DFT results

C<sub>14</sub>H<sub>12</sub>N<sub>2</sub>O<sub>4</sub> (space group P-1, No. 2), (001) in-plane biaxial strain of -1.6% by rVV10 (remark: doubtful: the cell isn't fully relaxed) -> m<sub>e</sub>* 6.42 m0
CaMg<sub>5</sub>Se<sub>6</sub> (space group C2/m, No. 12) by HSE06 hybrid DFT -> m<sub>e</sub>* 0.34 m0
Pb<sub>2</sub>Mg<sub>6</sub>Se<sub>4</sub>Te<sub>3</sub>S (space group Fmm2, No. 42), (001) in-plane biaxial strain of -1% by r2SCAN meta-GGA -> m<sub>e</sub>* 0.40 m0
C5RuSe5 (space group C2/c) by r2SCAN+rVV10 -> m<sub>e</sub>* 2.90 m0
C<sub>10</sub>H<sub>10</sub>F<sub>6</sub>ClN<sub>2</sub>P (space group C2/m, No. 12) by HSE06+D3 (remark: doubtful) -> m<sub>e</sub>* 3.51 m0
Ca<sub>2</sub>AgBiTe<sub>4</sub> (space group P2/m, No. 10) by DFT (PBEsol) (remark: doubtful) -> m<sub>e</sub>* 0.18 m0
C<sub>6</sub>H<sub>18</sub>N<sub>8</sub>O<sub>6</sub>S<sub>2</sub> (space group P-1, No. 2), (001) in-plane biaxial strain of -2.4% by rVV10 -> m<sub>e</sub>* 2.35 m0
BaBe2ZnB2O6F2 (space group P-3) by HSE06 hybrid DFT -> m<sub>e</sub>* 0.57 m0